Simulation summary

beta-trisilicon tetranitride, phosphorus-on-silicon substitution next to a phosphorus-on-silicon substitution (P<sub>Si</sub>–P<sub>Si</sub>), charge -1, spin 1/2, about C1 symmetry, nucleus: Si with 4 N at 1.72 to 1.74 Å, 2.59 Å from the atom with the most spin by r²SCAN on HSE06 geometries (remark: this charge is never the stable one) => spin density integrated over the atom's Voronoi cell 0.041 electrons
methylated amorphous SiO<sub>2</sub> with 2.8 × 10¹⁴ Si-CH<sub>3</sub>/cm² and 1.4 × 10¹⁴ OH/cm² (SiOCH model), reaction O-H* + Ru(tmm)(CO)3 → O-Ru(CO)3(tmm·H)* (Ru(tmm)(CO)3 = tricarbonyl(trimethylenemethane)ruthenium) at a full inhibitor layer of methanesulfonic acid (bound by MeSO3H + OH* → CH3SO3* + H2O; 0.7 per nm²), 10 Pa gas pressure, 1.45 nm² cell by transition-state theory on ωB97M-V//r²SCAN+rVV10 (remark: not checked against measurements; one patch of a glass that a learned potential made; the product can fall back, so it assumes a further step that takes 1 s; the slab may have a lower form; with estimated vibrations) => log10 of the site-normalised net rate (s⁻¹) at 150 °C, parallel reactions not considered -26.3, log10 of the site-normalised net rate (s⁻¹) at 250 °C, parallel reactions not considered -22.7, log10 of the site-normalised net rate (s⁻¹) at 350 °C, parallel reactions not considered -21.3
self-supporting (100)-cut sheet of tetragonal anatase (I41/amd) TiO<sub>2</sub> made up of 8 layers of cations, 2×1 slab model with a 72 Å² cross section, 7 HF added to each of its two faces by r²SCAN+rVV10 (remark: not checked against measurements) => cation interlayer relaxation Δd_1,2 vs. bulk (counted from the surface inward, top and bottom averaged) 1.7 %, cation interlayer relaxation Δd_2,3 vs. bulk (counted from the surface inward, top and bottom averaged) -1.4 %, cation interlayer relaxation Δd_3,4 vs. bulk (counted from the surface inward, top and bottom averaged) 1.5 %, cation interlayer relaxation Δd_4,5 vs. bulk (counted from the surface inward, top and bottom averaged) -1.3 %
amorphous oxide of In and Zn in the atomic ratio 1:3, O atom (neighbours Zn at 1.98 Å (which has 4 O), Zn at 2.07 Å (5 O), Zn at 2.08 Å (4 O), In at 2.22 Å (5 O); H at 2.21 Å; 2.21 Å from the defect) at interstitial H (charge 0; as H on metal; nearest metals Zn at 1.7 Å, Zn at 2.0 Å, Zn at 2.2 Å, Zn at 2.7 Å and Zn at 2.8 Å) by HSE06 on r²SCAN geometries (remark: a learned potential made the glass; the structure isn't a minimum in HSE06; this form is never the stable one in HSE06) => isotropic component of the ¹⁷O hyperfine tensor -61.0 MHz, ¹⁷O hyperfine coupling A<sub>xx</sub> (smallest-magnitude principal value) -31.0 MHz, intermediate-magnitude principal value of the ¹⁷O hyperfine tensor -31.0 MHz, largest-magnitude principal value of the ¹⁷O hyperfine tensor -120 MHz
gaseous BEtCl2, name: dichloro(ethyl)borane by ωB97M-V//ωB97X-D3(BJ) (remark: the ion is at best metastable) => B 2p character of the added electron's orbital in the geometry-optimised anion 54 %, Cl 3p character of the added electron's orbital in the geometry-optimised anion 18 %, B 2s character of the added electron's orbital in the geometry-optimised anion 12 %, portion of the geometry-optimised anion's extra-electron orbital falling outside the shells occupied in the free atoms 10 %, √⟨r²⟩ of the excess-electron orbital at the anion's equilibrium structure 1.9 Å
GaAs(100)-(2×2), ending in As dimers with one H each, surface As atom (bonded to H, As and 2 Ga; 0.4 Å below the surface's top heavy atom; one of 4 alike) by HSE06 ΔSCF on r²SCAN+rVV10 geometries (remark: its lab check passed, but had no case like this) => As 3d5/2 binding energy shift relative to the substrate peak 0.80 eV
amorphous In-Zn oxide (In:Zn = 5:1), O atom (neighbours Zn at 2.00 Å (which has 4 O), In at 2.11 Å (5 O), In at 2.19 Å (5 O), In at 2.40 Å (6 O); 3.39 Å from the defect) at an O vacancy holding one H (charge +1; as H on metal; the missing O was bonded to 4 In and 1 Zn; nearest metals Zn at 1.9 Å, In at 2.4 Å, In at 2.6 Å, In at 2.8 Å and In at 2.8 Å) by r²SCAN ΔSCF (remark: not checked against measurements; a learned potential made the glass; without the cell's charged background, about 0.2 eV higher per unit of positive charge) => O 1s binding energy relative to the average for oxygen in the defect-free film 0.29 eV
amorphous hydrogenated silicon with 10 at.% hydrogen content (simulated as H<sub>12</sub>Si<sub>108</sub>), reaction Si-H + H2O → Si-OH + H2 of one molecule with one Si-H bond, at one 1.49 Å bond picked as typical, with the attacked Si bonded to H at 1.49, H at 1.49, Si at 2.30 and Si at 2.30 Å, and the leaving H to 1 Si, with the molecule beside it, before it reacts by r²SCAN+rVV10 (remark: a learned potential made the glass) => net Bader charge of the silicon atom under attack 1.36 e, AIM charge on the departing hydrogen atom -0.65 e, AIM charge on the oxygen atom from the reactant molecule -1.29 e, transferred-H Bader charge 0.62 e
bare W(110), C atom (in C8H23HfN4; bonded to 3 H and N; one of 7 alike) of reacted Hf(NMe2)4 (split into C8H23HfN4 (on W) and H (on W)), coverage 0.88 per nm² by r²SCAN ΔSCF on r²SCAN+rVV10 geometries (remark: not checked against measurements; other products may be lower) => C 1s core-level shift relative to C bonded to 3 H and N in gas-phase Hf(NMe2)4 (adsorbate-free surface's work function added) -0.34 eV, C 1s XPS binding energy shift due to initial-state effects, relative to C attached to 3 H and N in TDMAH vapor, with the surface's pre-adsorption work function added 1.98 eV, final-state (screening) part of the C 1s shift (relative to C bonded to 3 H and N in gaseous Hf(NMe2)4, after adding the adsorbate-free surface's work function) -2.32 eV
In-Ga-Zn oxide (amorphous, 1:3:2 metal atomic ratio), Ga atom (neighbours O at 1.82, 1.85, 1.86 and 1.91 Å; nearest metal Zn at 3.13 Å; 4.74 Å from the defect) at an O vacancy holding one H (charge 0; as H on metal; the missing O was bonded to 2 In and 1 Ga; nearest metals In at 1.7 Å, In at 2.0 Å, Ga at 2.2 Å, Zn at 3.4 Å and Zn at 3.5 Å) by HSE06 on r²SCAN geometries (remark: not checked against measurements; a learned potential made the glass; this method's Ga and In couplings were 30 to 70% too small in two measured radicals; the isotropic part lacks core polarization; this form is never the stable one in HSE06) => isotropic component of the ⁶⁹Ga hyperfine coupling tensor 46.0 MHz, smallest-magnitude principal value of the ⁶⁹Ga hyperfine tensor 44.2 MHz, ⁶⁹Ga hyperfine tensor eigenvalue of second-largest magnitude 44.5 MHz, largest-magnitude ⁶⁹Ga A-tensor principal component 49.3 MHz
clean Si(001)-2×1, reaction SiH2Cl2(g) → SiHCl2* + H* (dissociative adsorption) at the two atoms of one dimer (bare Si and bare Si), 2.36 nm² cell by r²SCAN+rVV10 => product-state bond length of the newly formed Si–Si bond 2.32 Å, product-state bond length of the newly formed H–Si bond 1.49 Å
aqueous cleavage of the B-N bond of B(OH)2-NHBH2 (a cluster model of boron nitride) by H3PO4, 1 M etchant, 3 more waters treated explicitly, associative channel by ωB97M-V/SMD//B3LYP-D4 (remark: this method missed its lab check) => IM3 adduct electronic energy (vs. free reactants) -10.3 kJ/mol, electronic energy of the fourth transition state relative to the separated reactants (B-N breaks and H transfer) 18.0 kJ/mol, E<sub>el</sub>(product complex) − E<sub>el</sub>(separated reactants) -50.8 kJ/mol
unsupported 6-cation-layer (010) slab cleaved from ferroelectric o-Hf<sub>0.5</sub>Zr<sub>0.5</sub>O<sub>2</sub> (Pca21), polar axis along c, alternating Hf and Zr planes, 2 HF adsorbed per 27 Å² surface cell on each side by r²SCAN on r²SCAN+rVV10 geometries (remark: not checked against measurements) => surface formation energy (mean of both faces, relative to the crystal and free HF at 0 K) -0.95 J/m^2, formation energy relative to monoclinic P21/c bulk and gas-phase HF at 0 K -208.1 meV per cation, parent-crystal ΔE vs. bulk monoclinic (P21/c) 54.6 meV per cation, adsorption energy per HF relative to the bare film (negative if favorable) -2.414 eV
MoO<sub>2</sub>F<sub>2</sub>···CH<sub>3</sub>OH reactant complex on the gas-phase addition pathway to Mo(OHCH<sub>2</sub>O)(OH)F<sub>2</sub>, spin singlet by ωB97M-V//ωB97X-D3(BJ) (remark: not checked against measurements) => enthalpy at 298 K with respect to the infinitely separated reactants -60.5 kJ/mol
CH<sub>3</sub>C(C)CH<sub>2</sub>/Ru(0001) adsorption system by rev-vdW-DF2 => shortest adsorbate-to-substrate C–Ru bond distance 2.00 Å, longest C–C bond in the adsorbed species 1.50 Å, d<sub>max</sub>(C-H) within the adsorbate 1.14 Å
isolated neutral Sc–Ru diatomic system, Φ = V/V<sub>C</sub>, with V<sub>C</sub> the bare-nucleus Coulomb repulsion, lowest electronic state found by scalar-relativistic r²SCAN (remark: not checked against measurements) => screening function φ(0.6 Å) 0.0409, screening function φ(0.7 Å) 0.0276, screening function φ(0.8 Å) 0.0179, screening function φ(0.9 Å) 0.0116, screening function φ(1 Å) 0.00757, screening function φ(1.1 Å) 0.00486
interstitial F at the coincidence interface of B20 CoSi(001) with Ta-terminated WC-type TaN(0001), solute coverage 1 atom per 1.54 nm², 8:21 coincidence cell, 0° rotation, TaN strained -0.5% and -1.5% by r2SCAN (remark: not checked against measurements; an idealized interface, with no sites tried inside the TaN; may not be fully relaxed; the host has moments that may be an artifact; the interface was relaxed in a higher electronic state; the conductor would break within itself first) => free-surface segregation energy (interstitial, bulk CoSi reference, solute on the CoSi fracture face, negative = binding) -6.50 eV
exchange reaction NbBr<sub>5</sub>(g) + Al(C<sub>2</sub>H<sub>5</sub>)<sub>3</sub>(g) → Nb(C<sub>2</sub>H<sub>5</sub>)Br<sub>4</sub>(g) + Al(C<sub>2</sub>H<sub>5</sub>)<sub>2</sub>Br(g) by r²SCAN-D4//ωB97X-D3(BJ) (remark: not checked against measurements) => relative enthalpy ΔH of the singlet TS in step 2 of 2 at 298 K (separated reactants as zero) -51.4 kJ/mol
orthorhombic LaSn [Cmcm, no. 63], lattice parameters ordered b > a > c by r²SCAN + Boltzmann transport with electron-phonon scattering (remark: this method missed its lab check) => ρ<sub>ph</sub> along the a axis at 295 K 191 μΩ·cm, ρ<sub>ph</sub> along the b axis at 295 K 82.7 μΩ·cm, c-axis phonon-limited resistivity at 295 K 33.9 μΩ·cm, resistivity due to phonon scattering at T = 295 K (1/σ<sub>avg</sub>, with σ averaged over directions) 64.1 μΩ·cm, EMFP at 295 K (ρλ product / phonon-limited resistivity) 4.08 nm
amorphous SiO<sub>2</sub> (OH/Si = 1/6, modeled as Si<sub>36</sub>O<sub>75</sub>H<sub>6</sub>), reaction Si-OH + NH3 → Si-NH2 + H2O of one molecule with one Si-OH bond, lowest value found among bonds of this type by r²SCAN on r²SCAN+rVV10 geometries (remark: barely checked against measurements; the glass is a bond-switching model; probably about 0.2 eV too low, to judge by coupled cluster on molecules) => E<sub>TS</sub> (vs. free gas + empty glass) 1.06 eV
splitting of adsorbed CO into adsorbed carbon and adsorbed O on Al-terminated RuAl(100) by optB88-vdW//rev-vdW-DF2 (remark: not checked against measurements) => reaction energy with each species adsorbed separately -0.59 eV
an O vacancy near the interface of amorphous SiO2 on amorphous InGaZnO4 (model 2), 0.5 Å into the amorphous InGaZnO4 from interface 1, at a site bonded to 1 In + 1 Si + 1 Zn by TASK (remark: one site in one model; includes a wider rearrangement of the stack; not converged with the cell's size; a lower structure may be missing; the same calculation in HSE06 missed its lab check) => effective correlation energy U_eff at charge state +1 -0.56 eV
gaseous MgCl(SH)⁺, doublet, cation of: chloro(sulfanyl)magnesium by ωB97X-D3(BJ) => ZPE 0.258 eV
cubic LaRhSi [P2<sub>1</sub>3, no. 198], r2SCAN-relaxed structure by r²SCAN + spin-orbit coupling => average Fermi velocity 3.79 ×10⁵ m/s
N-terminated ε-TaN(10-11) covered with atomic tantalum, A = 1.12 nm² by rev-vdW-DF2 (remark: not checked against measurements; at best metastable in rev-vdW-DF2) => average formation energy per adsorbate at a coverage of 15.2 nm⁻², relative to bulk Ta 0.56 eV, average formation energy per adsorbate at a coverage of 16.1 nm⁻², relative to bulk Ta 0.78 eV
isolated neutral Si–Tl diatomic system, most stable electronic state found by scalar-relativistic r²SCAN => energy of the second-lowest electron configuration found relative to the lowest at r = 2 Å 0.09 eV, energy of the second-lowest electron configuration found relative to the lowest at r = 2.2 Å 0.60 eV
wurtzite GaN doped with 8.33% Gd on the cation sites, (0001)-oriented film at +2% epitaxial strain, biaxial, one Ga<sub>44</sub>Gd<sub>4</sub>N<sub>48</sub> special quasirandom structure, uniform switching through the hexagonal layered (h-BN-type) phase by r²SCAN+rVV10 (remark: 4f levels left out) => volume per cation site at the transition state 23.14 Å^3, c/a at the transition state 1.488, calculated band gap (at the transition state) 1.91 eV
Al<sub>2</sub>O<sub>3</sub> (amorphous, bare surface), Al atom (bonded to 2 C and Cl, and to O of the surface) of intact adsorbed AlMe2Cl, adsorbed at an areal density of 0.90/nm² by r²SCAN+rVV10 (remark: one small patch, and a learned potential made the glass; at best metastable, as a reacted form is lower) => distance from Al to its nearest bonded C neighbour 1.94 Å, longest Al–C bond length 1.95 Å, bonded Al–Cl distance 2.41 Å, Al–O bond length to the surface 1.81 Å, vertical position with respect to the top non-H surface atom prior to adsorption 1.7 Å
I4/mmm Pt2Si(112) with a flat, clean surface, cell cross-section parallel to the surface: 137 Å² by PBEsol + Boltzmann transport (remark: the same calculation in r2SCAN missed its lab check on pure metals) => diffusivity of surface scattering, 1 - p (0 if perfectly specular) 0.780, resistivity increase due to surface scattering times film thickness, per surface, for thick films, averaged over the direction of current flow 23.55 μΩ cm nm, (ρ − ρ<sub>bulk</sub>)·d per surface of a thick film, current parallel to [11-1] 19.68 μΩ cm nm, (ρ − ρ<sub>bulk</sub>)·d per surface of a thick film, current parallel to [1-10] 27.40 μΩ cm nm, drift-momentum loss fraction 1 − p on electron scattering, as calculated before relaxation (specular = 0) 0.777, dρ/d(1/t) per surface in the thick-film limit for specularity parameter p = 0 30.19 μΩ cm nm
orthorhombic disilicon dinitride oxide [Cmc2<sub>1</sub>, no. 36], oxygen divacancy (V<sub>O</sub>–V<sub>O</sub>), charge -1, spin 1/2, about Cs symmetry, nucleus: Si with 1 O at 1.64 Å and 3 N at 1.72 to 1.73 Å, 3.07 Å from the atom with the most spin, mean of 2 alike by HSE06 (remark: the isotropic part lacks core polarization) => A<sub>iso</sub>(²⁹Si) -58.1 MHz, ²⁹Si anisotropic hyperfine parameter b (with A∥ = a + 2b) -2.32 MHz
gaseous FeOBr, name: bromooxoiron by ωB97M-V//ωB97X-D3(BJ) (remark: the quartet is spin-contaminated, so the true gap may differ much) => E<sub>el</sub>(quartet) − E<sub>el</sub>(sextet) 0.18 eV
surface reaction Al(CH<sub>3</sub>)<sub>2</sub>I_ads → Al(CH<sub>3</sub>)I_ads + CH<sub>3</sub>_ads on Al<sub>3</sub>Ta(110), Al termination by rev-vdW-DF2 (remark: this method puts whole depositions too far uphill) => reaction energy with each species adsorbed separately 0.22 eV